First-principles data

Within r2SCAN+rVV10, Ag2SnSiTe4 (Fmm2) is found to have a density of 5.82 g cm⁻³.
Within r2SCAN+rVV10, TlSe-type InGaSe2 (I4/mcm) is found to have a density of 5.62 g cm⁻³.
Within r2SCAN meta-GGA, Y2SnGe2 (P4/mbm) (remark: elastically unstable) is found to have a density of 6.31 g cm⁻³.
Within r2SCAN meta-GGA, NpSn3 (Pm-3m) is found to have a density of 9.60 g cm⁻³.
CaSb3 (C2/m) was studied in r2SCAN+rVV10, where its density equals 5.64 g cm⁻³.
YZr4Ir5 (P4/mmm) was studied in r2SCAN meta-GGA (remark: elastically unstable), where its density equals 12.8 g cm⁻³.
LaInOSe2 (P4/nmm) was studied in r2SCAN meta-GGA, where its density equals 6.16 g cm⁻³.
Ba3Sr4Mg (P4/mmm) was studied in r2SCAN meta-GGA, where its density equals 2.93 g cm⁻³.
Within r2SCAN meta-GGA, Ti2RhPtAl2 (P-6m2) is found to have a density of 8.27 g cm⁻³.
Sr6Ca2Mg (P42/mnm) was studied in r2SCAN meta-GGA, where its density equals 2.37 g cm⁻³.
Ba4InO (I41/a) was studied in r2SCAN meta-GGA, where its density equals 4.23 g cm⁻³.
Within r2SCAN meta-GGA, BaAl2Si3O4N4 (Cmc21) is found to have a density of 3.57 g cm⁻³.
Within r2SCAN meta-GGA, NaSO2 (P2/c) (remark: elastically unstable) is found to have a density of 2.44 g cm⁻³. Experiment gives NaSO2 (P2/c) a density of 2.37 g/cm³.
Ag4InF8 (R-3m) was studied in r2SCAN meta-GGA (remark: elastically unstable), where its density equals 5.19 g cm⁻³.
Within r2SCAN meta-GGA, CeCoGeH (P4/nmm) is found to have a density of 7.37 g cm⁻³.
Ho2PdGe6 (Amm2) was studied in r2SCAN meta-GGA, where its density equals 8.17 g cm⁻³.
Within r2SCAN+rVV10, BaIn4Bi2 (P42/mnm) is found to have a density of 7.57 g cm⁻³.
Within r2SCAN meta-GGA, ZrRh4Sn3 (I4/mmm) is found to have a density of 10.5 g cm⁻³.
Within r2SCAN meta-GGA, LaCoAs2 (P4/nmm) is found to have a density of 7.12 g cm⁻³.
Within r2SCAN+U, AgCuCo2F8 (Cmmm) is found to have a density of 4.97 g cm⁻³.
K2Cd(N3)4 (C2/m) was studied in r2SCAN meta-GGA, where its density equals 2.49 g cm⁻³.
AgPSe3 (C2/m) was studied in r2SCAN+rVV10 (remark: elastically unstable), where its density equals 5.32 g cm⁻³.
Within r2SCAN meta-GGA, Sr2CuAu3Ga4 (P-4m2) is found to have a density of 8.85 g cm⁻³.
Dy4Si2O7S3 (I41/amd) was studied in r2SCAN meta-GGA, where its density equals 6.58 g cm⁻³. Experiment gives Dy4Si2O7S3 (I41/amd) a density of 6.519 g/cm³ (tetragonal, calculated from X-ray cell).
Within r2SCAN meta-GGA, Au3Si (Pmmn) is found to have a density of 14.6 g cm⁻³.
AlCr3VTe8 (R3m) was studied in r2SCAN+rVV10, where its density equals 5.96 g cm⁻³.
Within r2SCAN meta-GGA, Sr2Ag(AsO4)2 (C2/m) is found to have a density of 4.49 g cm⁻³.
Fe3CrSb2(PO4)6 (R3) was studied in r2SCAN+U, where its density equals 3.65 g cm⁻³.
Within r2SCAN meta-GGA, RhAu2Zn2 (Cmmm) (remark: elastically unstable) is found to have a density of 13.4 g cm⁻³.
Within r2SCAN meta-GGA, NiRh4ZnIn2 (P4/mmm) is found to have a density of 10.8 g cm⁻³.
Within r2SCAN meta-GGA, CaBi2O4 (R3m) is found to have a density of 7.17 g cm⁻³.
Within r2SCAN meta-GGA, ordered Ba0.1Sr0.4Ca0.5 (P4/mmm) is found to have a density of 2.26 g cm⁻³.